1. cubic CsEu2F7 (Fd-3m): the free ion's multiplets 300 K effective moment of the f-block ion in the free-ion limit 3.1 Bohr magnetons
2. monoclinic Sm4AsS3 (C2/m): the free ion's multiplets 300 K effective moment of the f-block ion in the free-ion limit 1.6 Bohr magnetons